When LaAl2C2 in No. 164 is calculated with HSE, the formation energy per atom is -0.33 eV atom⁻¹.
When CaTaO3 in No. 127 is calculated with LDA, the C33 is 500.4 GPa, the C44 is 52.91 GPa, the largest normal-mode wavenumber at the simulation cell's Brillouin-zone center is 727.4 cm⁻¹, the Poisson's ratio ν_H in the Hill approximation is 0.312, the longitudinal sound velocity v_l (polycrystalline) is 6.374 km/s and the aggregate shear-wave velocity V_S is 3.329 km/s.
We ran MACE-MPA-0 (machine-learned potential) on ZrRhCuSn in F-43m and found that its volume is 17.1 Å³ per atom.
We ran vdW-DF3-opt2 on Ca4LaY3Zn4 in No. 8 (remark: doubtful: it includes the strain energy of another functional's geometry) and found that its enthalpy of mixing ΔH_mix from the I4mm end members CaLaZn and CaYZn is 6.041 meV atom⁻¹.